Formula, System, Theory, Remark, Result
"C-site vacancy close to the SiO₂/4H-SiC interface, model 3 with SiO₂ on both polar faces", "0.7 Å inside 4H-SiC from interface 2, where its C face (0001̄) meets SiO₂, site bonded to 4 Si", HISS, one site in one model; the defect moves or rebonds away from this site; includes a wider rearrangement of the stack; the same calculation in HSE06 missed its lab check, effective U for charge state 0 6.37 eV; effective U for charge state -1 -2.47 eV
H interstitial near the interfaces of a Hf₀.₅Zr₀.₅O₂/SiO₂/Si(001) gate stack, "2.3 Å into a-Hf₀.₅Zr₀.₅O₂ from interface 2 (first SiO₂-Hf₀.₅Zr₀.₅O₂ interface), bonded to 1 O for q = +1, to 2 Hf for q = -1", HISS, "one site in one model; includes a wider rearrangement of the stack; the H stays a proton, with its electrons on the stack's own atoms; not converged with the cell's size; the same calculation in HSE06 missed its lab check", effective U for charge state 0 -1.71 eV
interstitial Si near the interface of HfO2/SiO2 on Si(001), "2.5 Å into the amorphous HfO2 from interface 2, the first interface of SiO2 with HfO2, bonded to 1 Hf + 3 O at charge +2, bonded to 1 Hf + 3 O at charge 0", r2SCAN meta-GGA, one site in one model; includes a wider rearrangement of the stack; not converged with the cell's size; the same calculation in HSE06 missed its lab check, effective U for charge state +1 -0.46 eV
an As vacancy near the interface of HfO2 on Ga-terminated GaAs(001), "4.7 Å into the GaAs from interface 1, the upper cation-terminated (001) face of GaAs against HfO2, at a site bonded to 4 Ga", HSE06 hybrid DFT, one site in one model; not converged with the cell's size; this method missed its lab check, effective U for charge state 0 -0.02 eV
In-vacancy defect close to the Al₂O₃-on-In₀.₅Ga₀.₅As(001) interface (In₀.₅Ga₀.₅As termination: As), "d = 2.3 Å from interface 2 into In₀.₅Ga₀.₅As, bottom As-terminated (001) face of In₀.₅Ga₀.₅As facing Al₂O₃, 4-fold As coordination", HISS, one site in one model; the defect moves or rebonds away from this site; includes a wider rearrangement of the stack; the same calculation in HSE06 missed its lab check, effective U for charge state -1 -0.66 eV; effective U for charge state -2 1.15 eV
Ga vacancy near the GaN(0001)/Al₂SiO₅ interface, "3.5 Å inside GaN from its Ga-polar (0001) interface with Al₂SiO₅ (interface 1), bonded to 4 N", r2SCAN meta-GGA, one site in one model; the defect moves or rebonds away from this site; includes a wider rearrangement of the stack; not converged with the cell's size; the same calculation in HSE06 missed its lab check, effective U for charge state +2 0.77 eV; effective U for charge state +1 -0.43 eV